- Ba$_{3}$SrZr$_{2}$O$_{8}$ [Amm2, no. 38], ε = +3% along [001], all other strain components zero: PBE computed minimum vertical band gap 3.119 eV
- Sc$_{2}$YAlO$_{6}$ [R3, no. 146]: r2SCAN computed minimum vertical band gap 5.126 eV
- Ga2Al2GeO8 [C2/m]: PBEsol computed minimum vertical band gap 3.076 eV
- orthorhombic BeSiN$_{2}$ [Pna2$_{1}$, no. 33]: HSE03 computed minimum vertical band gap 6.392 eV